A Ga atom (bonded to 5 O; to 4 O without the defect; 2.78 Å from the defect) at interstitial H (charge -1; as H on metal; nearest metals In at 1.8 Å, Ga at 2.1 Å, Ga at 2.6 Å, Ga at 2.8 Å and Ga at 2.8 Å) in amorphous InGaZnO4 cooled from the melt at 3 K/ps was studied in DFT (r2SCAN) (remark: such values missed their lab check; a learned potential made the glass; usually not the lowest form at this charge; includes a lasting rearrangement of the glass), where its quadrupole coupling C_Q of ⁷¹Ga equals -9.6 MHz and its field-gradient asymmetry η equals 0.44.